{"compound": "Mo2AsS2(010)", "space_group": "P2_1/m, no. 11", "system": "slab thickness = 9.5 Å", "method": "MS-PBEl", "calculated electronic band gap [eV]": 0.00}
{"compound": "SrGaBi", "space_group": "Pnma", "system": "(110) surface, 8.4 Å film", "method": "PBEsol+D3(BJ)", "calculated electronic band gap [eV]": 0.00}